DFT results

Tl2BaO2 (R-3m, No. 166); DD-r2SCANH with spin-orbit coupling; lowest direct band-to-band transition energy minus band gap in DD-r2SCANH: 0.18 eV
Li2Si2O5 (Pbcn, No. 60); hybrid DFT (HSE06); calculated Eg: 7.25 eV